Simulation summary

hybrid DFT (HSE06) run on polar orthorhombic hafnium dioxide (space group Pca2₁), F-vacancy pair (FO–VO), charge 0, spin 1/2, on the O site with 3 Hf at a mean 2.10 Å and the O site with 4 Hf at a mean 2.18 Å, about C1 symmetry, nucleus: Hf with 6 O at 2.06 to 2.22 Å, 3.25 Å from the atom with the most spin (remark: hardly checked against measurements for such a metal; the electron may be partly the host's own; the orbital term is left out, and may be large; the isotropic part lacks core polarization) finished: ¹⁷⁷Hf HFC principal value Aii (lowest in magnitude) = 5.98 MHz, intermediate-magnitude principal value of the ¹⁷⁷Hf hyperfine tensor = -7.46 MHz, largest-magnitude principal value of the ¹⁷⁷Hf hyperfine tensor = -14.0 MHz